The etch step (*Si)3SiH + NF2(g) → (*Si)3Si• + NHF2(g) (NF2• taking H) on H/Si(111) at a coverage of one H on every top-layer Si atom (1.15 nm² surface cell) was studied in HSE06-D3(BJ)//r²SCAN+rVV10 with a CCSD(T) cluster correction (remark: not checked against measurements), where its adsorption energy of the pre-reaction complex (negative if exothermic) equals -0.09 eV, its energy of reaction for infinitely separated reactants and products equals 0.13 eV, its reaction energy before product desorption (relative to isolated reactants) equals -0.03 eV and its desorption energy of the gas-phase product equals 0.16 eV.